Calculated properties

bare Cu(111), RuO4 adsorbed on a full inhibitor layer of ethanethiol (bound by EtSH → C2H5S* + ½ H2; 6.1 per nm²), less one molecule per cell,, 1.48 nm² cell; r2SCAN+rVV10 (remark: the inhibitors move aside, over an unknown barrier); d(O_ads–Cu_surf), shortest: 1.90 Å; elevation of the precursor's Ru above the highest non-hydrogen atom of the undisturbed layer: -1.5 Å; q_Bader of the adsorbed molecule: -1.48 e